DFT results

Within r²SCAN+U, Ba4Sr2La2Co4O15 [Cc] is found to have an effective mass of electrons along the crystallographic b axis of 33 m_e and an effective mass of electrons in the [101] direction of 42 m_e.
Within r2SCAN meta-GGA, Fe3Zr [R-3m, #166] is found to have a formation enthalpy of -0.1 eV per atom.
Within r2SCAN meta-GGA, CMg23Y6 [Fm-3m, #225] is found to have a NN Y–C separation of 2.54 Å and a nearest-neighbour spacing d(Mg–Mg) of 2.90 Å.
Within r2SCAN meta-GGA, FeHf2Nb [P4/mmm, #123] is found to have an occupation n_5d per Hf atom of 3.0, an occupied Hf 5d band center relative to the Fermi level of -2.02 eV, an occupation n_4d per Nb atom of 4.4, an occupied Nb 4d band center relative to the Fermi level of -1.62 eV, an occupation n_3d per Fe atom of 6.9 and an occupied Fe 3d band center relative to the Fermi level of -1.59 eV.